With r2SCAN, we obtain for manganese carbodiimide (R-3m) a net moment of 0.00 μB per atom. With PBEsol, we obtain for lanthanum cobalt nickel arsenide (LaCoNiAs$_2$) (I-4m2) (-3% uniaxial strain along [001]) a net moment of 0.10 μB per atom. Calculations on LaEuPo2 (P4/mmm) (+0.75% shear strain between [001] and [100]) with HSEsol yield a net moment of 1.76 μB per atom. Calculations on alpha-O (C2/m) (at 4.5 GPa) with rVV10 yield a net moment of 1.00 μB per atom. With r2SCAN+SOC, we obtain for hafnium vanadium nitride (HfV$_2$N) (P4/nmm) (on the lattice of HfTa2N) (remark: doubtful) a net moment of 0.24 μB per atom. With r2SCAN, we obtain for cobalt aluminum silicide (Co$_2$AlSi) (P4/mmm) a net moment of 0.31 μB per atom. With PBEsol, we obtain for SrMoF6 (C2/m) (-0.75% biaxial strain in the (100) plane) a net moment of 0.25 μB per atom. Calculations on cesium vanadium iodide (CsVI$_3$) (P6$_3$/mmc) with HSE06 (remark: not the ground state) yield a net moment of 0.60 μB per atom. With HISS, we obtain for MnGa4 (Im-3m) (+2% biaxial strain in the (001) plane, other dimensions held) a net moment of 0.00 μB per atom. Calculations on the Co-Pd-Pt compound Co$_2$PdPt (P4/mmm) with PBEsol+SOC yield a net moment of 1.12 μB per atom. With PBEsol, we obtain for kusachiite (copper bismuth oxide) (remark: not the ground state) a net moment of 0.14 μB per atom. Calculations on nickel tin fluoride (NiSnF$_6$) (R-3) (at 2.5 GPa) with r2SCAN+rVV10 yield a net moment of 0.25 μB per atom.